Computed values

HISS predicts that the (010) surface of ZrAgAl [Cmcm] (8.0 Å film) has a calculated band gap of 0.00 eV. SevenNet-0 (machine-learned potential) gives Rb2PdF3Br [Amm2, no. 38] a bulk modulus of 17 GPa. MACE-MPA-0 (machine-learned potential) predicts that As substituting for N (next to 3 Ga and 1 In) in In4Ga3AlN8 [Cmm2] (1 in 16) has a substitution energy of 1.87 eV. DFT (r2SCAN) predicts that In substituting for Hg in Ag2HgSnSSe3 [Cm] (1 in 4) has a lattice constant a of 8.337 Å, a lattice constant b of 8.601 Å, a lattice constant c of 7.390 Å, a mean distance from the doped site to its 4 nearest neighbours of 2.613 Å and a change in volume per atom of 0.613 %.